compound & symmetry & case & theory & remark & result \\
\hline
Y2ScZn6Al6 & Fmmm & +2.4% axial strain in the [001] direction & r²SCAN+rVV10 & - & near-Fermi-level density of states (DOS, window half-width ≈ 0.4 eV) 0.273 states/eV per atom; E_strained − E_unstrained 3.941 meV/atom; uniaxial normal stress (compression negative) 2.634 GPa \\
LaPt4In & Cmmm & - & AM05 & - & near-Fermi-level density of states (DOS, window half-width ≈ 0.2 eV) 0.400 states/eV per atom \\
PbTeS4 & P2/m & - & DFT (LDA) & - & near-Fermi-level density of states (DOS, window half-width ≈ 0.2 eV) 0.253 states/eV per atom \\
SrLa3Mg4 & I4_1/amd & - & hybrid DFT (HSE06) & doubtful: it includes the strain energy of another functional's geometry & formation enthalpy -0.12 eV/atom \\
C10H6In2F4N4 & C2/m & - & rVV10 & - & m_e* 1.42 m_0 \\
Mg5Sc3 & I4/mmm & - & hybrid DFT (HSE06) & - & calculated energy band gap 0.00 eV \\
thortveitite-type scandium pyrosilicate & - & - & DFT (r2SCAN) & - & formation enthalpy -3.45 eV/atom \\
CdZn3Se2Te2 & R3m & - & DFT (r2SCAN) & - & volume 22.2 Å^3/atom \\